Calculated properties

According to r²SCAN, Ba₃In₂N₄ [Pnna] has an ion-clamped dielectric constant of 6.71, a minimum optical phonon frequency at q = 0 of 20 cm⁻¹, a max. Gamma-point phonon frequency (incl. LO/TO splitting) of 540 cm⁻¹ and a mean polar phonon frequency of 56 cm⁻¹.